Calculated properties

| compound | symmetry | case | method | result |
|---|---|---|---|---|
| TiCo2Se3 | No. 11 | ultrathin sheet, 1L | rVV10 | work function 5.04 eV |
| AlB2-type YB2 | - | (10-11) facet, t_film = 6.8 Å | HSE12 | density of states within about 0.2 eV of the Fermi level 0.268 states/eV per atom |
| Ca2MgAsSb | No. 36 | (100) facet, t_film = 8.8 Å | DFT-PBEsol | electron affinity 3.11 eV |
| RhPtPd4 | - | (001) thin film, approximately 13 Å thick, indexed in the unit cell of the ordered structure | DFT-HSE06 | work function 4.87 eV |
| Ca3Mg3In2Ga | No. 189 | (10-10) facet, t_film = 6.9 Å | DFT-HSE06 | work function 2.95 eV |
| La5Ir2Zn5 | No. 12 | (100) facet, t_film = 11.5 Å | HSE12s | work function 2.62 eV |
| La2ScAlO6 | R3 | neutral O interstitial, 30-atom cell, from the pure elements | DFT-PBEsol | defect formation energy 0.29 eV |
| BaGa2Ge2 | No. 63 | point defect Ge(i) (q = 0), 30-site supercell | OFR2 | density of states within about 0.4 eV of the Fermi level 0.223 states/eV per atom |